Computed values

OFR2 predicts that ordered Zr<sub>4</sub>CuAs<sub>0.5</sub>P<sub>0.5</sub> (No. 83) (at 5 GPa) has a calculated band-gap energy of 0.0 eV.
r²SCAN predicts that ordered RuAsTe<sub>0.5</sub>Se<sub>0.5</sub> (No. 2) (at 2 GPa) has a calculated band-gap energy of 0.9 eV.
HSE predicts that CdMnSSe (Pmm2) (no spin) has a calculated band-gap energy of 0.0 eV.
HSE gives Cd<sub>2</sub>TlAlCl<sub>4</sub> (No. 8) a calculated band-gap energy of 0.0 eV.